| crystal | space group | case | functional | remark | result |
|---|---|---|---|---|---|
| BaMgAg2Au | Imm2 | - | optB88-vdW | - | ΔHf -0.45 eV/atom |
| In3Pd | Cmcm, orthorhombic | - | r²SCAN | - | ΔHf -0.20 eV/atom |
| D022 Ni3W | - | - | HSE | - | density of states within about 0.2 eV of the Fermi energy 0.512 states/eV per atom; average vF 4.134 10⁵ m/s |
| Sn7Ge3PbSi | P3m1 | - | GGA-PBEsol | - | shear sound speed (polycrystalline) 2.064 km s⁻¹; θD^el 218.1 K |
| AlO2Sb | C2/m, monoclinic | - | TM | - | volume 12.7 Å³/atom |
| Ca2CuNRh | P4/mmm, tetragonal | - | SG4 | - | computed VBM–CBM gap 0.00 eV |
| PPt5Si | P4/mmm, tetragonal | - | PET-OMat-S (machine-learned potential) | - | ΔHf -0.34 eV/atom |
| Zn4SSeTe2 | Cm | +3% uniaxial strain along [010] | r²SCAN | - | volume 25.1 Å³/atom |
| GaIn2N3 | P3m1, trigonal | - | r²SCAN | - | cell length a 3.415 Å; lattice constant c 8.423 Å; density 6.663 g/cm3; average nearest-neighbor distance 2.047 Å |
| Mo2SSeTe2 | R3m | - | rVV10 | - | computed VBM–CBM gap 0.40 eV |
| TaRhNi4 | F-43m | +1.5% biaxial strain in the (001) plane, other dimensions held | SevenNet-0 (machine-learned potential) | without LO-TO splitting | top zone-centre optical mode 393 cm^-1 |
| Al2AsB2PSb2 | C2, monoclinic | - | HSE | - | computed VBM–CBM gap 0.94 eV |